Relaxed structures from a DFT study of these cases:
- bis(ethylcyclopentadienyl)ruthenium adsorbed on a full inhibitor layer of butanal (bound by butanal → C4H7O* + ½ H2; 6.1 per nm²) on bare Co(0001)
- the reaction Ru(EtCp)2 → C14H17Ru* + H* (by C-H scission; Ru(EtCp)2 = bis(ethylcyclopentadienyl)ruthenium) at a full inhibitor layer of butanal (bound by butanal → C4H7O* + ½ H2; 6.1 per nm²) on bare Co(0001)
- the reaction Ru(EtCp)2 → Ru(EtCp)* + EtCp* (Ru(EtCp)2 = bis(ethylcyclopentadienyl)ruthenium) at a full inhibitor layer of butanal (bound by butanal → C4H7O* + ½ H2; 6.1 per nm²) on bare Co(0001)
- the reaction [C4H7O]* + Ru(EtCp)2 → EtCp* + [C4H7O]Ru(EtCp)* (Ru(EtCp)2 = bis(ethylcyclopentadienyl)ruthenium) at a full inhibitor layer of butanal (bound by butanal → C4H7O* + ½ H2; 6.1 per nm²) on bare Co(0001)
- bis(ethylcyclopentadienyl)ruthenium adsorbed on a full inhibitor layer of butanal (bound by butanal → C4H7O* + ½ H2; 6.1 per nm²), less one molecule per cell, on bare Co(0001)
- the reaction Ru(EtCp)2 → C14H17Ru* + H* (by C-H scission; Ru(EtCp)2 = bis(ethylcyclopentadienyl)ruthenium) at a full inhibitor layer of butanal (bound by butanal → C4H7O* + ½ H2; 6.1 per nm²), less one molecule per cell, on bare Co(0001)
- the reaction [C4H7O]* + Ru(EtCp)2 → EtCp* + [C4H7O]Ru(EtCp)* (Ru(EtCp)2 = bis(ethylcyclopentadienyl)ruthenium) at a full inhibitor layer of butanal (bound by butanal → C4H7O* + ½ H2; 6.1 per nm²), less one molecule per cell, on bare Co(0001)
- the reaction Ru(EtCp)2 → Ru(EtCp)* + EtCp* (Ru(EtCp)2 = bis(ethylcyclopentadienyl)ruthenium) at a full inhibitor layer of butanal (bound by butanal → C4H7O* + ½ H2; 6.1 per nm²), less one molecule per cell, on bare Co(0001)

They can include metastable forms and reference structures, such as a clean host or a free molecule. Learned potentials proposed many of the starting structures, and made any amorphous part.

A slab (C46Co112H74O8Ru, net moment 198.4 μB), relaxed in r2SCAN+rVV10 with the first 56 atoms held:
241
Lattice="13.0347 0 0 -6.5174 11.2884 0 0 0 30" pbc="T T F"
Co 3.724 0.537 6
Co 10.242 0.537 6
Co -0.466 1.344 6
Co 6.052 1.344 6
Co 1.862 2.15 6
Co 8.38 2.15 6
Co 4.19 2.957 6
Co 10.707 2.957 6
Co 0 3.763 6
Co 6.517 3.763 6
Co 2.328 4.569 6
Co 8.845 4.569 6
Co -1.862 5.375 6
Co 4.655 5.375 6
Co 0.465 6.182 6
Co 6.983 6.182 6
Co -3.724 6.988 6
Co 2.793 6.988 6
Co -1.397 7.794 6
Co 5.121 7.794 6
Co 0.931 8.601 6
Co 7.448 8.601 6
Co -3.259 9.407 6
Co 3.259 9.407 6
Co -0.931 10.213 6
Co 5.586 10.213 6
Co -5.121 11.02 6
Co 1.397 11.02 6
Co 5.121 0.269 8.001
Co 11.638 0.269 8.001
Co 0.931 1.075 8.001
Co 7.448 1.075 8.001
Co 3.259 1.881 8.001
Co 9.776 1.881 8.001
Co -0.931 2.688 8.001
Co 5.586 2.688 8.001
Co 1.397 3.494 8.001
Co 7.914 3.494 8.001
Co 3.724 4.3 8.001
Co 10.242 4.3 8.001
Co -0.465 5.107 8.001
Co 6.052 5.107 8.001
Co 1.862 5.913 8.001
Co 8.38 5.913 8.001
Co -2.328 6.719 8.001
Co 4.19 6.719 8.001
Co 0 7.526 8.001
Co 6.517 7.526 8.001
Co -4.19 8.332 8.001
Co 2.328 8.332 8.001
Co -1.862 9.138 8.001
Co 4.655 9.138 8.001
Co 0.466 9.945 8.001
Co 6.983 9.945 8.001
Co -3.724 10.751 8.001
Co 2.793 10.751 8.001
Co 6.052 1.358 10.039
Co -0.007 3.772 10.026
Co -1.861 5.368 10.041
Co 6.971 6.178 10.049
Co -1.384 7.788 10.048
Co -3.248 9.403 10.038
Co -0.9 10.211 10.033
Co 5.582 10.21 10.003
Co -5.095 11.029 10.029
Co 3.737 0.541 10.058
Co 10.254 0.543 10.068
Co -0.447 1.346 10.064
Co 1.889 2.155 10.051
Co 8.387 2.157 10.056
Co 4.213 2.967 10.101
Co 10.709 2.971 10.073
Co 6.518 3.764 10.084
Co 2.342 4.566 10.05
Co 8.843 4.581 10.08
Co 4.642 5.376 10.069
Co 0.448 6.189 10.058
Co -3.725 7.011 10.066
Co 2.808 6.998 10.056
Co 5.14 7.794 10.073
Co 0.944 8.591 10.071
Co 7.463 8.604 10.09
Co 3.267 9.423 10.099
Co 1.411 11.03 10.096
Co 1.835 5.914 11.903
Co -2.325 6.73 11.946
Co 5.139 0.239 11.953
Co 11.701 0.254 12.04
Co 0.956 1.062 11.979
Co 7.411 1.093 12.01
Co 3.336 1.81 12.042
Co 9.743 1.883 11.988
Co -0.961 2.652 12.025
Co 1.344 3.517 11.979
Co 7.926 3.476 12.037
Co -0.482 5.058 12.031
Co 6.031 5.099 12.046
Co 8.392 5.929 11.992
Co 2.361 8.288 12.025
Co -1.837 9.133 11.951
Co 4.714 9.121 12.023
Co 0.474 9.878 12.038
Co 6.978 10.018 11.968
Co -3.694 10.702 11.953
Co 5.608 2.675 12.077
Co 3.656 4.248 12.1
Co 10.271 4.301 12.083
Co 4.237 6.694 12.066
Co -0.018 7.504 12.068
Co 6.559 7.501 12.052
Co -4.164 8.342 12.109
Co 2.81 10.696 12.099
O 1.997 2.213 13.515
C 2.648 3.387 13.537
C 11.533 1.76 13.595
C 9.175 5.25 13.587
C -5.297 9.425 13.57
C 7.633 0.363 13.688
O 10.497 0.956 13.66
O 7.607 8.129 13.746
C 4.003 8.592 13.652
O 1.567 10.431 13.734
O 9.011 3.958 13.751
C 5.906 4.492 13.811
C 0.016 6.802 13.802
O 3.275 7.518 13.779
O -0.132 5.566 14.01
O 5.733 3.273 14.064
H -2.77 6.86 14.464
H -4.482 11.176 14.493
H 6.706 6.261 14.67
H 0.747 8.591 14.7
H 4.881 10.226 14.701
C -3.412 6.032 14.798
C -4.91 10.214 14.797
C -0.857 2.091 14.92
H -0.523 3.135 14.887
C 2.695 3.989 14.913
H 3.359 4.856 14.916
C 4.27 9.352 14.93
C 7.438 0.975 15.041
H 0.07 1.505 14.977
H 7.348 2.057 14.969
C 6.059 5.438 14.977
C 0.211 7.693 15.008
H 5.315 0.607 15.118
H 1.683 4.386 15.086
H 5.073 5.901 15.111
H 8.726 6.538 15.178
H -3.043 9.263 15.248
H -0.799 8.034 15.285
H 3.296 9.722 15.28
H -5.856 10.456 15.307
H 8.333 0.728 15.628
H -1.795 4.846 15.554
H 5.883 8.123 15.628
C 6.199 0.384 15.729
H 4.04 2.574 15.802
C -3.98 9.497 15.77
H -0.224 10.582 15.763
C -2.749 5.237 15.914
H 1.879 6.67 15.872
H 2.341 2.172 15.999
H 10.357 2.352 16.032
C 3.056 3 16.019
C 4.934 8.506 16.013
C 11.309 1.824 16.144
H 7.511 4.339 16.115
H -4.423 8.542 16.062
H 11.059 0.761 16.191
H 9.662 4.375 16.154
C 0.904 7.04 16.2
H 4.303 7.639 16.229
C 6.537 4.81 16.281
H 0.331 6.171 16.54
H 5.856 4.006 16.567
H 3.245 0.021 16.72
H -1.962 6.99 16.932
H 1.673 8.901 16.992
C -3.705 10.346 17.001
C 6.044 0.949 17.132
H 5.836 2.02 17.09
H 7.225 6.706 17.086
H 5.776 10.192 17.096
C -2.539 6.09 17.16
C 1.088 8.041 17.333
C 5.174 9.299 17.289
C -1.018 2.255 17.421
H -0.79 3.325 17.399
C 3.045 3.659 17.39
H 3.744 4.5 17.433
C 6.624 5.845 17.395
H -0.068 1.723 17.54
H 2.051 4.046 17.631
H -3.494 6.408 17.585
H -4.628 10.545 17.553
H 5.226 0.472 17.676
H 6.958 0.821 17.715
H 5.633 6.224 17.656
H 0.126 8.422 17.69
H 4.232 9.624 17.732
H -3.009 9.849 17.681
H -2.003 5.539 17.936
H 5.701 8.7 18.035
H 9.24 3.337 18.071
H 3.327 2.949 18.172
H 1.611 7.602 18.185
H 2.472 10.956 18.151
H 11.404 2.056 18.303
H 7.076 5.43 18.297
H 6.709 3.017 18.923
C 8.912 3.348 19.1
C 2.493 11.004 19.23
C 7.569 3.179 19.554
H 11.183 0.016 19.686
H 0.34 10.743 19.789
C 3.653 11.195 20.041
C 1.364 10.897 20.098
C 9.742 3.532 20.248
H 10.81 3.686 20.242
Ru 8.793 1.569 20.349
H 4.795 3.109 20.343
H 5.405 1.534 20.848
C 7.553 3.258 20.983
C 5.143 2.533 21.203
C 8.905 3.472 21.405
C 3.234 11.208 21.407
C 1.813 11.023 21.452
H 4.31 2.446 21.901
C 6.343 3.203 21.862
H 6.07 4.226 22.152
H 10.399 0.051 22.26
H 9.233 3.58 22.429
H 6.495 0.052 22.461
C 0.958 10.904 22.674
H 6.598 2.685 22.791
H 0.776 9.84 22.875
H 8.326 1.309 23.718
C 8.077 0.264 23.913
H 2.475 11.045 24.221
H 7.381 0.225 24.752
